First-principles data

DFT (r2SCAN) gives Sc₂GeO₅ in C2/c a lattice constant a of 10.92 Å, a lattice constant b of 10.49 Å, a lattice constant c of 10.65 Å, a density of 3.967 g/cm³, a mean distance to the nearest neighbour of 1.866 Å and a β of the conventional cell of 93.47 °.